akimotoite (MgSiO₃), conduction-band electrons by HSE06+SOC → Seebeck coefficient (1e+18 cm⁻³ doping, 300 K) -375 uV/K, Seebeck coefficient (1e+19 cm⁻³ doping, 300 K) -187 uV/K, Seebeck coefficient (1e+20 cm⁻³ doping, 300 K) -55 uV/K
Al₃O₃(PO₄) (space group R3m), p-type conduction by r2SCAN+SOC → Seebeck coefficient (1e+18 cm⁻³ doping, 300 K) 733 uV/K, Seebeck coefficient (1e+19 cm⁻³ doping, 300 K) 535 uV/K, Seebeck coefficient (1e+20 cm⁻³ doping, 300 K) 338 uV/K, Seebeck coefficient (1e+21 cm⁻³ doping, 300 K) 155 uV/K
BaSrMgTeO₆ (space group F4̄3m), conduction-band electrons by HSE06+SOC → Seebeck coefficient (1e+18 cm⁻³ doping, 300 K) -366 uV/K, Seebeck coefficient (1e+19 cm⁻³ doping, 300 K) -179 uV/K, Seebeck coefficient (1e+20 cm⁻³ doping, 300 K) -52 uV/K
Al₂CS (space group P4̄m2), p-type conduction by r2SCAN+SOC (remark: The undoped crystal's own electrons and holes change the coefficient by 10 μV/K or more up to 10¹⁸ per cm³ at 900 K, and the second set's often at heavier doping and lower temperature too. Those values hang on the gap, and on giving electrons and holes the same relaxation time. r2SCAN usually makes a gap too narrow. HSE06 gives these bands a gap of 1.18 eV) → Seebeck coefficient (1e+18 cm⁻³ doping, 300 K) 456 uV/K, Seebeck coefficient (1e+19 cm⁻³ doping, 300 K) 267 uV/K, Seebeck coefficient (1e+20 cm⁻³ doping, 300 K) 129 uV/K, Seebeck coefficient (1e+21 cm⁻³ doping, 300 K) 98 uV/K